formula	symmetry	method	remark	net moment [μB per atom]
PF3	P63	r²SCAN+rVV10	-	0.00
rhombohedral FeF3	R-3c	r²SCAN+U+rVV10	-	0.00
LiMnSi	P4/nmm	r2SCAN meta-GGA	the magnetic order is undecided	0.00
CoYSi2	No. 166	r2SCAN meta-GGA	-	0.00
YFe2Ge2	I4/mmm	r2SCAN meta-GGA	-	1.06
HgRaFrSb	No. 216	r2SCAN meta-GGA	-	0.00
ZnAu6Mn	No. 191	r2SCAN meta-GGA	-	0.55
Ga2PtSiS6	No. 12	r²SCAN+rVV10	-	0.00
Cr3SiTe3	Cm	r2SCAN meta-GGA	-	0.45
TiGaSc2O5	No. 194	r²SCAN+U	the magnetic order is undecided	0.08
SrRu2SiBi2	No. 1	r2SCAN meta-GGA	-	0.00
Sn2VO4F	P-1	r²SCAN+rVV10	-	0.00
Hg2ICl	No. 113	r²SCAN+rVV10	-	0.00
ZrGa2AgO6	No. 15	r2SCAN meta-GGA	-	0.00
Ir2TiO7	No. 52	r²SCAN+rVV10	-	0.00
Cu6NiCo2	No. 164	r2SCAN meta-GGA	the magnetic order is undecided	0.00
Zr3B4	No. 71	r2SCAN meta-GGA	the magnetic order is undecided	0.03
PtCo2W	No. 119	r2SCAN meta-GGA	-	0.65
Hf2FeAs2	P63/mmc	r2SCAN meta-GGA	-	0.00
BiRhO3	Cmcm	SCAN	-	0.00
TiPtF4	No. 11	r²SCAN+U	the magnetic order is undecided	0.07
Ba2Ni17	R-3m	r2SCAN meta-GGA	-	0.54
Ca2SBr2	No. 166	r²SCAN+rVV10	-	0.00
FeZnOCl3	No. 4	r²SCAN+U+rVV10	-	0.00
LiCoF4	I41md	r²SCAN+U	-	0.00
La2Sr3Sb4	No. 62	r2SCAN meta-GGA	-	0.00
Ru2FeCuO6	No. 12	r²SCAN+U	the magnetic order is undecided	0.20
GaInSb4	No. 36	r²SCAN+rVV10	-	0.00
Co3FeLu4C4	No. 115	r2SCAN meta-GGA	-	0.00
WNiSiO6	No. 9	r²SCAN+U	-	0.00
Zn2MnHf	No. 156	r2SCAN meta-GGA	-	0.67
BiBaAs2	No. 12	r2SCAN meta-GGA	-	0.00